Si dangling-bond centre with three Si neighbours near the interface of SiO2 and Si0.75Ge0.25(001) strained to Si, 0.8 Å into the Si0.75Ge0.25 from interface 2, total charge 0, reaction: Si• + H2O → Si-OH + H by r²SCAN + harmonic transition-state theory (remark: one path at one site in one model; the bonds that change differ from those named; the released atom ends up bonded, not free; only H's modes are counted; no tunnelling; not checked against measurements) => reverse H/D kinetic isotope effect at 125 °C 2.1, reverse H/D kinetic isotope effect at 400 °C 1.7